formula, case, theory, remark, Gibbs energy change on reaction at 500 K and 1 bar [kJ mol⁻¹], Gibbs energy change on reaction at 700 K and 1 bar [kJ mol⁻¹]
gas-phase reaction AlMe2(tBu) → AlHMe2 + Me2C=CH2, -, ωB97M-V//PBE0-D3(BJ), not checked against measurements, 6, -28
gas-phase reaction Cr(CO)5(NCMe) → Cr(CO)5 + MeCN, NCMe: acetonitrile, ωB97M-V//PBE0-D3(BJ), this method missed its lab check, 40, 7